Simulation summary

When Ga2AlBAs4 [Cm, monoclinic] is calculated with GGA-PBEsol, the reciprocal of the direction-averaged inverse hole effective mass is 0.144 m0, the Voigt–Reuss–Hill shear modulus is 50.90 GPa, the VRH-averaged elastic modulus E is 126.2 GPa, the ν (Hill average) is 0.240 and the empirically estimated Vickers hardness is 7.686 GPa.
When In2SSe2 [C2/m, monoclinic] is calculated with DFT-LDA, the reciprocal of the direction-averaged inverse hole effective mass is 0.722 m0.
When Cs5AgBr4 [I4/mmm] is calculated with PBEsol+D3, the reciprocal of the direction-averaged inverse hole effective mass is 0.620 m0.
We ran HSEsol on Y2S2Se [Immm] (remark: doubtful) and found that its reciprocal of the direction-averaged inverse hole effective mass is 0.654 m0.
We ran TASK on ordered Na0.25Li0.75O [Cm, monoclinic] (remark: doubtful) and found that its reciprocal of the direction-averaged inverse hole effective mass is 2.702 m0.
When La4AsN3 [Pm-3m, cubic] is calculated with r²SCAN (remark: doubtful: the gap is so narrow that the bands may be inverted), the reciprocal of the direction-averaged inverse hole effective mass is 0.148 m0.
When Zr2Sn3Se10 [C2/m, monoclinic] is calculated with rVV10 (remark: doubtful: the gap is so narrow that the bands may be inverted), the reciprocal of the direction-averaged inverse hole effective mass is 0.235 m0.
We ran EV93 on KTaO3 [Amm2, orthorhombic] (remark: doubtful) and found that its reciprocal of the direction-averaged inverse hole effective mass is 1.576 m0.
We ran HSE on ordered CsCaAs0.25P0.25Sb0.5 [I4mm, tetragonal] (remark: doubtful) and found that its reciprocal of the direction-averaged inverse hole effective mass is 1.412 m0.
We ran GGA-PBEsol on ordered Cs0.75K0.25Au [Im-3m, cubic] (remark: doubtful: the gap is so narrow that the bands may be inverted) and found that its reciprocal of the direction-averaged inverse hole effective mass is 0.176 m0.
When fergusonite LuNbO4 [C2/c] is calculated with r²SCAN, the reciprocal of the direction-averaged inverse hole effective mass is 1.808 m0.
We ran rVV10 on a freestanding sheet of Mg2Ga2S2Se3 [P-3m1, trigonal] (1-layer-thick film) and found that its reciprocal of the direction-averaged inverse hole effective mass is 0.353 m0.
We ran GGA-PBEsol on Mg6Se4TeS [Cm, monoclinic] and found that its reciprocal of the direction-averaged inverse hole effective mass is 0.541 m0, its Voigt–Reuss–Hill shear modulus is 14.80 GPa, its VRH-averaged elastic modulus E is 40.18 GPa, its highest Gamma-point phonon wavenumber of the calculated cell is 335.7 1/cm, its energy relative to the composition-weighted average of Mg3Se2Te and Mg3Se2S in their P3m1 forms is 1.861 meV per atom and its ν (Hill average) is 0.357.
When ordered W0.5Mo0.5Te2 [Cmm2, orthorhombic] is calculated with HSE (remark: doubtful), the reciprocal of the direction-averaged inverse hole effective mass is 0.681 m0.
We ran GLLB-SC on a freestanding sheet of Zr3S2Se4 [C2/m, monoclinic] (1-layer-thick film) and found that its reciprocal of the direction-averaged inverse hole effective mass is 0.241 m0.
When ordered Ga0.5Al0.5Sb [Cm, monoclinic] is calculated with GGA-PBEsol, the reciprocal of the direction-averaged inverse hole effective mass is 0.079 m0.